First-principles data

We ran r²SCAN+rVV10//rev-vdW-DF2 on AlH3/D0_23-ZrAl3(110) (Al-terminated) (remark: the same calculation in rev-vdW-DF2 missed its lab check on binding energies) and found that its harmonic free energy of adsorption at 10 Pa (200 °C) is -1.22 eV, its harmonic free energy of adsorption at 10 Pa (300 °C) is -0.97 eV and its harmonic free energy of adsorption at 10 Pa (400 °C) is -0.73 eV. When an intermediate of the gas-phase ligand exchange Pt(acac)2 + AlI3 → Pt(acac)I + Al(acac)I2 (singlet, with both the old and the new bonds, off the path; acac: acetylacetonate) is calculated with r²SCAN-D4//ωB97X-D3(BJ) (remark: not checked against measurements), the enthalpy at 298 K relative to the separated reactants is -143.0 kJ/mol. We ran r2SCAN on a Ti substitutional on vanadium in divanadium nitride (P-31m) and found that its Bader charge of Ti is 1.30 e, its magnetic moment of Ti is 0 μB, its relaxation volume is 2.3 Å³ and its shortest Ti-N distance is 2.02 Å. When the reaction Al(EtCp)(CH3)* → Al(EtCp)* + CH3* on Al/Co-terminated CoAl(110) is calculated with harmonic transition-state theory on RPBE//rev-vdW-DF2 (remark: an adsorbate's ring lies on the surface, and has nearly left its metal; a much lower path may exist), the log10 of the forward rate constant in s⁻¹ (200 °C) is -6.1, the log10 of the forward rate constant in s⁻¹ (300 °C) is -3.0 and the log10 of the forward rate constant in s⁻¹ (400 °C) is -0.9. We ran rev-vdW-DF2 on H2 adsorbed on Si-terminated IrSi(011) (axes b < a < c) precovered with 12.7 H per nm² (1.57 nm² cell) and found that its H-H bond length within the adsorbate is 0.75 Å. When a defect pair of a Zn substitutional on Al and H at an interstitial site in α-alumina (R-3c) (lowest-energy configuration for each charge state) is calculated with HSE06 (remark: the supercell may bias an open shell's anisotropy; not checked against measurements), the change in formation energy at a hydrostatic volume change of -1.5% (charge +2, Fermi level at the valence band top) is 266 meV, the change in formation energy at a hydrostatic volume change of +1.5% (charge +2, Fermi level at the valence band top) is -265 meV, the change in formation energy at -2% biaxial strain in the (001) plane (charge +2, Fermi level at the valence band top) is 717 meV, the change in formation energy at +2% biaxial strain in the (001) plane (charge +2, Fermi level at the valence band top) is -301 meV, the change in formation energy at -1% strain under uniaxial stress along [100] in the most favourable orientation (charge +2, Fermi level at the valence band top) is 119 meV and the change in formation energy at +1% strain under uniaxial stress along [100] in the most favourable orientation (charge +2, Fermi level at the valence band top) is -68 meV. We ran optB88-vdW//rev-vdW-DF2 on the reaction MoO2(acac)2* → MoO(acac)2* + O* on Mo(110) precovered with 4.6 NH per nm² (1.75 nm² cell, acac: acetylacetonate) (remark: the same calculation in rev-vdW-DF2 missed its lab check on clean surfaces' barriers; the barrier may be too high, as the path starts above the reactants' lowest state; the layer rearranges into a higher form than its reference, and a lower one may exist; it binds differently on the clean surface) and found that its energy of the transition state less that on the clean surface, both relative to the gas is 0.80 eV. We ran LC-ωPBE-D3(BJ)/SMD//B3LYP-D4 on the silicon nitride wet-etch step in which aqueous HF with H3PO4 breaks the Si-N bond of the model cluster Si(NH2)3-N(SiH3)2 (3 additional explicit water molecules, 1 M preassociated etchant, associative pathway) (remark: this method missed its lab check) and found that its Gibbs energy of the third transition state relative to the separated reactants (Si-O forms and H transfer, 25 °C) is -58.5 kJ/mol and its Gibbs energy of the third intermediate relative to the separated reactants (adduct, 25 °C) is -165.8 kJ/mol. When gaseous SiMe3(hfac) (name: (hexafluoroacetylacetonato)trimethylsilane) is calculated with binary-encounter-Bethe (BEB) theory on Hartree-Fock orbitals with an ωB97M-V threshold (remark: not checked against measurements), the total electron-impact ionization cross section at 100 eV is 25.5 Å², the total electron-impact ionization cross section at 200 eV is 22.1 Å², the total electron-impact ionization cross section at 500 eV is 13.9 Å² and the total electron-impact ionization cross section at 1000 eV is 8.72 Å². We ran HSE06 on r²SCAN geometries on an O atom (bonded to 1 In and 2 Ga; 3.88 Å from the defect) at an O vacancy holding two H (charge 0; as two H on metals; the missing O was bonded to 1 In, 1 Ga and 1 Zn; nearest metals Zn at 1.8 Å, Ga at 2.1 Å, In at 2.6 Å, Ga at 3.1 Å and Ga at 3.2 Å) in amorphous InGaZnO_x (In/Ga/Zn molar ratio 1/2/1) (remark: such values missed their lab check; a learned potential made the glass) and found that its quadrupole coupling C_Q of ¹⁷O is 5.52 MHz. We ran r2SCAN on Mn migration by the vacancy mechanism in Ti2AlN (P63/mmc) (on Al's site, paired with a vacancy of Al) (remark: this method missed its lab check; diffusion in real samples may be far faster) and found that its activation energy of diffusion with equilibrium vacancies (against bulk Al) is 4.07 eV. We ran rev-vdW-DF2 on subsurface O interstitial in TiN(100) (most stable subsurface site within 2.15 Å of the surface, 1.4 O per nm²) (remark: a host atom moved far off its site) and found that its largest displacement of a host atom is 1.39 Å and its strain energy of the host lattice is 2.88 eV. We ran r²SCAN+rVV10 on one CO2 molecule in amorphous TiSi2O6 (remark: not checked against measurements; a learned potential made the glass; for the intact gas, which may also react with the glass; in some cells counted from a lower form of the glass) and found that its solution energy at the lowest site (from the free gas, negative if bound, median over 5 cells) is -0.52 eV and its solution energy at the lowest site with zero-point energy (from the free gas, negative if bound, median over 5 cells) is -0.50 eV. When monoclinic ZrO2, space group P21/c, with Sc on 12.5% and Mo on 6.25% of cation sites (no applied stress, one SQS realization with cell contents Zr26Sc4Mo2O64) is calculated with LDA, the mean static permittivity (at fixed strain) is 20.9, the lowest principal static permittivity (at fixed strain) is 16.8, the middle principal static permittivity (at fixed strain) is 21.7 and the highest principal static permittivity (at fixed strain) is 24.1. We ran PBEsol on HSE06 geometries on a defect pair of a Mn substitutional on Ga and a Si substitutional on Ga in α-gallium nitride (charge +1, spin 2, about Cs symmetry, nucleus: Ga with 4 N at 1.93 to 2.01 Å, 3.13 Å from the atom with the most spin, mean of 2 alike) and found that its quadrupole coupling eQVzz/h of ⁶⁹Ga is 13.4 MHz and its net spin on the atom (in its Voronoi cell) is 0.006 electrons. When a Ga atom (bonded to 4 O; 3.28 Å from the defect) at an O vacancy (charge 0; the missing O was bonded to 2 Ga and 1 Zn; nearest metals Ga at 1.2 Å, Ga at 1.6 Å, Zn at 2.5 Å, Ga at 3.1 Å and Ga at 3.3 Å) in amorphous GaZnO_x (Ga/Zn = 5/1) is calculated with r2SCAN (remark: such values missed their lab check; a learned potential made the glass), the quadrupole coupling C_Q of ⁷¹Ga is 17.0 MHz and the field-gradient asymmetry η is 0.20. We ran RPBE//r²SCAN+rVV10 on the etch step *TaF + *F → TaF2(g) (the Ta is an adatom, and takes F from the terrace) on Ta(110) bearing 0.8 terrace F per nm² (surface unit cell of 1.23 nm²) (remark: not checked against measurements; a higher saddle may lie on the way; the open-shell product is less sure) and found that its overall barrier (largest rise from any state to a later one, desorption included) is 4.14 eV. When a defect pair of a Cu substitutional on Zn and Li at an interstitial site in wurtzite zinc oxide (P63mc) (charge 0, Cs symmetry, local vibrational mode: the 7th highest of 7, mainly a stretch of Zn-Li, in a phonon gap) is calculated with r2SCAN (remark: its lab check passed, but had no case like this), the isotope shift of the harmonic wavenumber (⁶Li in place of ⁷Li at the defect's Li) is 6.0 cm-1. When the reaction Si-O + H2S → Si-SH + H-O of one molecule with one Si-O bond in phosphosilicate glass (PSG) with P:Si = 1:8 (Si32P4O74 model) (one representative site, d(Si–O) = 1.62 Å, ∠Si–O–Si = 148°, attacked Si bound to 4 O, leaving O to 2 Si) is calculated with rev-vdW-DF2 on r²SCAN+rVV10 geometries (remark: the same calculation in r2SCAN+rVV10 missed its lab check on reaction energies; the glass is a bond-switching model), the reaction energy (from the free gas and the empty glass, negative if favourable) is 1.30 eV. We ran LAK on r²SCAN geometries on an O atom (bonded to 1 In, 2 Ga and 1 Zn at 1.92 to 2.44 Å) in amorphous In-Ga-Zn oxide (In:Ga:Zn = 1:4:1) (defect-free, quenched sample 7) (remark: such values missed their lab check; a learned potential made the glass; the sign means little, as η is near 1) and found that its quadrupole coupling C_Q of ¹⁷O is -2.74 MHz. When the gas-phase formation of Sn(CH3)3I and CH4 from Sn(CH3)4 and HI by protonolysis is calculated with r²SCAN-D4//ωB97X-D3(BJ), the reaction enthalpy at 298 K is -149.8 kJ/mol. We ran harmonic transition-state theory on r²SCAN+rVV10//rev-vdW-DF2 on HI* dissociation into H* and I* on CO-covered Ir(111) (CO coverage 7.8 nm⁻²) (1.03 nm² surface supercell) (remark: the same calculation in rev-vdW-DF2 missed its lab check on clean surfaces' barriers; the layer rearranges into a higher form than its reference, and a lower one may exist; any barrier to entering the layer is left out; the saddle is mainly another motion than the bond's breaking) and found that its log10 of the reaction probability per collision from the gas (300 °C, if the layer doesn't block it) is 0.0. When the S(O)2(OH)(OOH) + GeH2(OH)(SiH3) reaction yielding H2SO4 + GeH2(OH)(OSiH3) in water (pure water as a continuum only, non-dissociated solutes at 1 mol/L) is calculated with DLPNO-CCSD(T)/CBS//B3LYP-D4 plus ωB97M-V/SMD solvation (remark: checked against only a few measurements), the Gibbs energy of reaction at 25 °C is -478.9 kJ/mol. When a near-interfacial V_Si center in an Al2O3-on-Si(001) stack (4.6 Å into the Si from interface 2, the lower (001) face of Si against Al2O3, at a site bonded to 4 Si) is calculated with HSE06 (remark: one site in one model; shallow levels aren't counted; a nearby site is lower; a lower state of another sort isn't counted), the stable charge with the Fermi level at the VBM of Si is 0.00 e and the stable charge with the Fermi level at the CBM of Si is -2 e. When an O atom (bonded to 2 In and 1 Ga; 3.51 Å from the defect) at an O vacancy (charge +2; the missing O was bonded to 2 In, 1 Ga and 1 Zn; nearest metals In at 2.3 Å, In at 2.3 Å, Ga at 2.3 Å, Zn at 2.4 Å and Ga at 3.6 Å) in amorphous InGaZnO_x (In/Ga/Zn molar ratio 3/2/1) is calculated with r2SCAN (remark: such values missed their lab check; a learned potential made the glass; includes a lasting rearrangement of the glass), the quadrupole coupling C_Q of ¹⁷O is 4.66 MHz and the field-gradient asymmetry η is 0.17. We ran r2SCAN on an O atom (bonded to 2 In and 1 Ga; 2.43 Å from the defect) at an O vacancy (charge +2; the missing O was bonded to 4 In; nearest metals In at 1.8 Å, In at 2.3 Å, In at 2.5 Å, In at 2.8 Å and Ga at 3.5 Å) in amorphous InGaO_x (In/Ga = 2/1) (remark: not checked against measurements; a learned potential made the glass; includes a lasting rearrangement of the glass; without the cell's charged background, about 0.2 eV higher per unit of positive charge; with the core hole its sign may differ) and found that its initial-state O 1s binding-energy shift (relative to its element's mean in the defect-free film) is -0.33 eV and its initial-state O 1s binding-energy shift (relative to the same atom without the defect) is 0.32 eV. We ran r2SCAN on a defect pair of a Hf vacancy defect and H at an interstitial site in monoclinic hafnium oxide (P21/c) (N↑ − N↓ equivalent to 1 μB at q = -2 and 0 μB at q = -3) (remark: one charge is never the lowest (negative U)) and found that its mass-weighted displacement ΔQ between the charge states (-2/-3) is 3.53 amu^½ Å and its largest displacement of an atom between the charge states (-2/-3) is 0.59 Å. We ran DD-PBE0 on F on O's site in amorphous InGaZnO4 (cooled at 270 K/ps) (remark: a learned potential made the glass; not checked against measurements; a lower hop is often missed; one hop doesn't show how mobile it is) and found that its standard deviation over sites of the lowest single-hop barrier (charge +1, F moves to another place) is 0.59 eV. We ran r²SCAN on HSE06 geometries on a defect pair of a S substitutional on N and a N vacancy defect in wurtzite aluminum nitride (P63mc) (charge -1, spin 1/2, about C1 symmetry, nucleus: Al with 4 N at 1.86 to 1.90 Å, 6.07 Å from the atom with the most spin) and found that its quadrupole coupling eQVzz/h of ²⁷Al is -4.13 MHz and its net spin on the atom (in its Voronoi cell) is 0.009 electrons. We ran PBEsol on HSE06 geometries on a Ni substitutional on Y in cubic yttrium oxide (charge -2, spin 1/2, on the Y site with 6 O at a mean 2.28 Å, about C1 symmetry, nucleus: Y with 6 O at 2.21 to 2.35 Å, 3.21 Å from the atom with the most spin) (remark: hardly checked against measurements for such a metal; the isotropic part lacks core polarization) and found that its isotropic ⁸⁹Y hyperfine coupling a is 1.96 MHz and its axial ⁸⁹Y hyperfine coupling b (A∥ = a + 2b) is 0.17 MHz. We ran ωB97M-V//ωB97X-D3(BJ) on the gas-phase ion-pair formation e⁻ + Sn(iPr)(NMe2)2 → Sn(iPr)(NMe2)⁻ + NMe2⁺ (rearranged) + e⁻ (remark: not checked against measurements) and found that its thermochemical threshold energy at 0 K is 6.30 eV. We ran LAK on r²SCAN geometries on an H atom (of a hydroxyl; nearest O at 0.968 and 2.18 Å; its O has Zn at 1.98 Å (which has 4 O), Ga at 2.03 Å (5 O)) at interstitial H (charge +1; as a hydroxyl; nearest metals Zn at 2.3 Å, Ga at 2.4 Å, Zn at 2.8 Å, Ga at 3.0 Å and Ga at 3.1 Å) in amorphous Ga-Zn oxide (Ga:Zn = 2:1) (remark: such values missed their lab check, which had only other elements; a learned potential made the glass) and found that its quadrupole coupling C_Q of ²H is 0.293 MHz and its field-gradient asymmetry η is 0.04.